Crystal, Symmetry, System, Functional, Remark, Result
monoclinic ZrO2, -, "calcium substitutional on zirconium (Ca_Zr), charge -1, spin 1/2, about C1 symmetry, nucleus: Zr with 7 O at 2.04 to 2.24 Å, 2.12 Å from the atom with the most spin", DD-PBE0 on HSE06 geometries, this charge is never the stable one; the isotropic part lacks core polarization, axial ⁹¹Zr hyperfine coupling b (A∥ = a + 2b) 0.57 MHz
oxygen interstitial (O_i) in amorphous Ga-Zn oxide with Ga:Zn = 1:2, -, "charge -1, with O bonded to Zn at 1.93 Å, Zn at 1.98 Å, Zn at 1.99 Å, Zn at 2.13 Å", r²SCAN, a learned potential made the glass, Bader charge of that O -1.08 e
amorphous 5:1:3 indium-gallium-zinc oxide, -, "Zn atom (bonded to 3 O; to 4 O without the defect; 3.60 Å from the defect) at interstitial H (charge -1; as a hydroxyl; nearest metals In at 2.3 Å, Zn at 2.5 Å, In at 2.5 Å, In at 2.7 Å and Zn at 3.0 Å)", r²SCAN, "such values missed their lab check; a learned potential made the glass; metals trap two of the electrons, and in HSE06 such forms are almost never as stable as charge +1; includes a lasting rearrangement of the glass", quadrupole coupling C_Q of ⁶⁷Zn 19.6 MHz; field-gradient asymmetry η 0.85
"initially bare rutile GeO2(110), after adsorbing 2.8 HF per nm²", -, 1.07 nm² cell, r2SCAN+rVV10, sensitive to the slab's thickness, mean Bader charge before the modification (surface Ge bonded to 1 F of the added atoms) 2.52 e; mean Bader charge after the modification (surface Ge bonded to 1 F of the added atoms) 2.61 e; mean length of the intact back bonds to O before the modification (surface Ge bonded to 1 F of the added atoms) 1.852 Å; mean length of the intact back bonds to O after the modification (surface Ge bonded to 1 F of the added atoms) 1.917 Å
a-Ga-Zn-O (cation ratio Ga:Zn = 1:1), -, "Zn atom (bonded to 4 O; 2.44 Å from the defect) at interstitial H (charge +1; as a hydroxyl; nearest metals Ga at 2.4 Å, Zn at 2.4 Å, Ga at 2.7 Å, Ga at 2.7 Å and Zn at 2.9 Å)", LAK on r2SCAN geometries, "such values missed their lab check; a learned potential made the glass; includes a lasting rearrangement of the glass; the sign means little, as η is near 1", quadrupole coupling C_Q of ⁶⁷Zn -20.8 MHz
a Ga dangling bond (backed by two As and one O) near the interface of Al2O3 on cation-terminated In0.5Ga0.5As(001), -, "0.5 Å into the In0.5Ga0.5As from interface 1, the upper cation-terminated (001) face of In0.5Ga0.5As against Al2O3, total charge 0, reaction: among the atoms of Ga• + NH3, a step that breaks N-H and forms Ga-H and Al-O", HSE06, one path at one site in one model; a more direct path may be much lower; an end point may not be fully relaxed; the path dips below its end; the products have a lower arrangement; not checked against measurements, reverse barrier 0.32 eV
"initially bare Au(111), after adsorbing 1.1 Cl per nm²", -, 0.87 nm² cell, r2SCAN+rVV10, this method missed its lab check on level shifts, work function 5.44 eV; change in work function from the unmodified surface 0.17 eV
bare Rh(111), -, "C atom (in CO; bonded to O, and to Rh of the surface) of reacted Cr(CO)6 (split into C4CrO4 (on Rh) and 2 × CO (on Rh)), coverage 1.01 per nm²", r2SCAN+rVV10, other products may be lower, bond length C-O 1.15 Å; bond length C-Rh (to the surface) 1.83 Å; height above the adsorbate-free surface's top heavy atom 2.0 Å
noncentrosymmetric orthorhombic Pca2₁ polymorph of Hf0.5Zr0.5O2, -, "clamped to the polar phase's (011) plane at +2% biaxial strain, in its own lowest orientation, one quasi-random Hf16Zr16O64 cell", r2SCAN+rVV10, not checked against measurements, shortest edge of the pseudocubic cell 5.046 Å; middle edge of the pseudocubic cell 5.083 Å; longest edge of the pseudocubic cell 5.355 Å
cubic Y2O3, -, "defect pair of an oxygen self-interstitial and a zirconium substitutional on yttrium (O_i–Zr_Y), charge 0, spin 1/2, on the Y site with 6 O at a mean 2.28 Å, about C1 symmetry, nucleus: Y with 7 O at 2.24 to 2.48 Å, 2.3 Å from the atom with the most spin", r2SCAN on HSE06 geometries, this charge is never the stable one, net spin on the atom (in its Voronoi cell) -0.005 electrons
ZB InP, -, "defect pair of an oxygen substitutional on phosphorus and an oxygen substitutional on phosphorus (O_P–O_P), charge +1, spin 1/2, about Cs symmetry, nucleus: P with 4 In at 2.55 to 2.62 Å, 2.62 Å from the atom with the most spin, mean of 2 alike", r2SCAN on HSE06 geometries, this charge is never the stable one, net spin on the atom (in its Voronoi cell) 0.111 electrons
OH-terminated amorphous SiO2 (4.1 OH nm⁻²), -, "band of the rock of CH3 bonded to C (mixed with the rock of CH3 bonded to N; rock of CH2 bonded to C and N; the higher in wavenumber of 2 such; one mode per cell) at the reacting site after the step O-H* + (O)2Hf(NEtMe)2* → (O)3Hf(NEtMe)* + HNEtMe (earlier: Hf(NEtMe)4 binds at O-H and loses NEtMe as HNEtMe, then the grafted group loses NEtMe as HNEtMe to another O-H), 1.5 nm² cell", r2SCAN+rVV10, "not checked against measurements; one small patch, and a learned potential made the glass; the product may have lower forms", "infrared intensity (per cell, field normal to the surface) 14 km/mol"
1 ML H(fcc)/Ru(0001), -, "C atom (in C8H23N2Si; bonded to 3 H and C; 4.0 Å above the adsorbate-free surface's top heavy atom; one of 2 alike) of reacted SiH2(NEt2)2 (turned into C8H23N2Si (with H from the slab, on Ru)), coverage 0.63 per nm²", RPBE ΔSCF on r2SCAN+rVV10 geometries, "its lab check passed, but had no case like this; other products may be lower; the hole is probably overscreened in this small cell", "core-level C 1s binding energy (from the Fermi level, calibrated to one measured line) 285.81 eV"
SiO2-covered 4H-SiC(11-20), -, C atom (bonded to 3 C at 1.56 to 1.57 Å; 0.5 Å from the defect's centre; 6.5 Å into the 4H-SiC from the interface) at a Si vacancy (charge +1; spin moment 1 μB; 6.8 Å into the 4H-SiC from the interface) in a stack, r2SCAN ΔSCF on HSE06 geometries, atoms' shifts narrowly missed their lab check; one small model of the interface; the mean of any spin-split line; atoms move off their sites, core-level C 1s binding-energy shift (relative to the mean line inside the 4H-SiC without the defect) 2.53 eV
amorphous 1:2:1 indium-gallium-zinc oxide, -, "O atom (bonded to 1 In, 2 Ga and 1 Zn; 3.22 Å from the defect) at interstitial H (charge -1; as a hydroxyl; nearest metals Ga at 2.4 Å, Ga at 2.4 Å, In at 2.8 Å, Ga at 2.9 Å and Ga at 3.0 Å)", HSE06 on r2SCAN geometries, "such values missed their lab check; a learned potential made the glass; it may ionize in a larger cell; metals trap two of the electrons, and in HSE06 such forms are almost never as stable as charge +1; includes a lasting rearrangement of the glass", quadrupole coupling C_Q of ¹⁷O 2.12 MHz
Sc(acac)3 adsorbed on Al/Sc-terminated Al3Sc(111) precovered with 4.9 CH3 per nm², -, "2.03 nm² cell, acac: acetylacetonate", rev-vdW-DF2, -, shortest bond from adsorbate C to surface Sc 2.44 Å; shortest bond from adsorbate O to surface Al 1.87 Å; shortest bond from adsorbate C to surface Al 2.23 Å; shortest bond from adsorbate O to surface Sc 2.32 Å; longest C-C bond length within the adsorbate 1.53 Å; longest Sc-O bond length within the adsorbate 2.23 Å
IrCl(CO)3(ads) → Ir(CO)3(ads) + Cl(ads) on Ir(111) at a Cl precoverage of 6.8 nm⁻², -, 1.03 nm² cell, harmonic transition-state theory on RPBE//rev-vdW-DF2, "the barrier may be too high, as the path starts above the reactants' lowest state; the saddle has no imaginary mode on a rigid slab; may be too fast, as any rise to the separated fragments isn't counted", "log10 of the reaction probability per collision from the gas (300 °C, if the layer doesn't block it) -18.9"
Cl_O defect in a-In-Ga-Zn-O with a cation ratio of In:Ga:Zn = 2:2:1, -, "at an O site originally bonded to Ga at 1.93 Å, In at 2.09 Å, Zn at 2.15 Å, In at 2.15 Å", HSE06 (relaxed in HSE06), a learned potential made the glass; not checked against measurements; one site in one model; one of its charges may have a lower form; includes a lasting rearrangement of the glass, transition level below conduction band (+1/-1) -0.44 eV
"initially bare Ge(100), with buckled dimers (p(2×2)), then modified (added Cl: 12.5 per nm²)", -, "recoil ejection of GeCl2 from the surface, kick along the outward normal to the group GeCl2 as a whole, which has 2 Ge-Ge bonds to the surface and whose Ge lies 1.46 Å below the highest atom, 1.28 nm² cell at 0 K, one trajectory after a recoil of 3.313 eV", r2SCAN molecular dynamics, -, largest displacement in the slab (as the GeCl2 comes clear) 0.67 Å
gaseous dichlorodioxotungsten (WO2Cl2), -, "Cl atom (bonded to W; one of 2 alike), isolated molecule", all-electron r2SCAN ΔSCF on r2SCAN+rVV10 geometries, "its lab check passed, but lacked some of these elements", core-level Cl 2p3/2 binding-energy shift (relative to Cl bonded to H in gaseous HCl) -0.49 eV
monoclinic HfO2(001) bearing 7.6 bridging OH per nm² (hydroxylated), -, "reaction O-H* + SiH2(NEt2)2 → O-SiH2(NEt2)* + HNEt2 (first ligand exchange), 1.06 nm² cell", r2SCAN+rVV10, -, zero-point correction to the adsorption energy before reaction 0.04 eV; zero-point correction to the reaction energy (from the separated reactants to the separated products) 0.02 eV
ScAl, Pm-3m, "vacancy-assisted calcium migration, starting from Ca on Al's site and a vacancy of Al, whose lowest pair has Ca moved to Sc's site, rich limits set by the pure elements or spontaneous vacancies, ignoring other compounds", optB86b-vdW on r2SCAN geometries, "the same calculation in r2SCAN missed its lab check; the whole cell distorts, so it may depend on the cell's size; an upper bound; diffusion in real samples may be far faster", activation energy of diffusion with equilibrium vacancies (Sc-rich) 2.98 eV; activation energy of diffusion with equilibrium vacancies (Al-rich) 3.93 eV
hydrogen interstitial (H_i) in amorphous In-Sb oxide with In:Sb = 5:1, -, mean over sites, DD-PBE0 + transition-state theory with r2SCAN prefactors, a learned potential made the glass; not checked against measurements, "log10 of the lowest-barrier hop's rate per second (charge +1, the proton moves to another O, at 100 °C) 4.8; log10 of the lowest-barrier hop's rate per second (charge +1, the proton moves to another O, at 250 °C) 7.1; log10 of the lowest-barrier hop's rate per second (charge +1, the proton moves to another O, at 400 °C) 8.4"
Si3H8 adsorbate on tetragonal MoSi2(112) (Si termination) precovered with PF3 at 4.0 nm⁻², -, 1.24 nm² cell, optB88-vdW//rev-vdW-DF2, the same calculation in rev-vdW-DF2 missed its lab check on clean surfaces; the surface itself rearranges; the layer rearranges into a lower form than its reference; an adsorbed state may be short-lived; the layer has a lower arrangement that the search missed; the search may have missed a lower arrangement of the layer, adsorption energy (negative if bound) -0.69 eV; change in adsorption energy from the clean surface (positive if weaker) -0.05 eV
a 4-atom Nb cluster on monolayer WSe2, -, "lowest form found, unreacted with the surface", PBEsol, the same calculation in r2SCAN+rVV10 missed its lab check; the intact adatom is only metastable, binding energy per atom against isolated adatoms (positive if bound) 2.48 eV; energy to detach one atom as an isolated adatom 3.39 eV
h-BN, P63/mmc, "C on B's site next to Mg on B's site, at the measured lattice, charge 0, atom: C with 3 N at 1.30 to 1.41 Å, part of the defect", r²SCAN, -, Bader charge of C (ground state) 1.66 e
β-Si3N4(0001) substrate with reactive-site densities of 6.0 NH2/nm² and 6.0 NH/nm², -, "reaction N-SiHCl2* + NH2 → N-SiHCl(NH2)* + Cl (ligand's substitution by a radical; following N-H* + SiHCl3 → N-SiHCl2* + HCl; the grafted Si is bonded to one NH of the surface), 1.50 nm² cell", r2SCAN+rVV10, not checked against measurements; a barrierless path may exist; a higher saddle may lie on the way; a lower path may exist, "transition-state energy (relative to the separated reactants) 0.11 eV; reverse barrier (from the adsorbed products) 1.14 eV; overall barrier (largest rise from any state to a later one, desorption included) 1.26 eV"
free-standing (111) slab of polar orthorhombic (Pca21) HfO2 with 6 cation layers, -, "polar axis c, with 1 × (OH⁻ added on the positive face and H⁺ added on the negative face), doped with 2 Y for Hf and 1 O vacancy per 45 Å² cell, dopants in the middle layers", r2SCAN+rVV10, not checked against measurements, solution energy (taking up bixbyite Y2O3 and giving off monoclinic HfO2) 0.386 eV per Y
a-Ga-Zn-O (cation ratio Ga:Zn = 2:1), -, "O atom (bonded to 3 Ga at 1.84 to 1.96 Å), defect-free, quenched sample 8", HSE06 on r2SCAN geometries, such values missed their lab check; a learned potential made the glass, quadrupole coupling C_Q of ¹⁷O 4.96 MHz
gaseous HfCl3(OiPr), -, name: trichloro(isopropoxo)hafnium, binary-encounter-Bethe (BEB) theory on Hartree-Fock orbitals with an ωB97M-V threshold, not checked against measurements, "electron-impact ionization rate coefficient (Maxwellian electrons, kT = 2 eV) 2.7e-16 m³/s; electron-impact ionization rate coefficient (Maxwellian electrons, kT = 3 eV) 2.9e-15 m³/s"
ordered Hf0.5Zr0.5O2, Pc, "defect pair of the hydrogen interstitial and a magnesium substitutional on hafnium (H_i–Mg_Hf), polar orthorhombic phase, Hf and Zr in alternate (001) planes, charge 0, spin 1/2, about C1 symmetry, nucleus: O with 1 Hf at 2.00 Å, 1 Zr at 2.10 Å and 1 Mg at 2.13 Å, 2.65 Å from the atom with the most spin", HSE06, this charge is never the stable one, principal ¹⁷O hyperfine value (smallest in size) -0.82 MHz; principal ¹⁷O hyperfine value (middle in size) -1.07 MHz; principal ¹⁷O hyperfine value (largest in size) -24.0 MHz; core-polarization part of the isotropic ¹⁷O hyperfine coupling 6.28 MHz
amorphous 1:4:1 indium-gallium-zinc oxide, -, "Ga atom (bonded to 4 O; 2.78 Å from the defect) at an O vacancy holding two H (charge 0; as two H on metals; the missing O was bonded to 1 In, 1 Ga and 1 Zn; nearest metals Zn at 2.1 Å, Ga at 2.2 Å, In at 2.6 Å, Ga at 2.8 Å and Zn at 3.1 Å)", LAK on r2SCAN geometries, "such values missed their lab check; a learned potential made the glass; the sign means little, as η is near 1", quadrupole coupling C_Q of ⁷¹Ga 12.9 MHz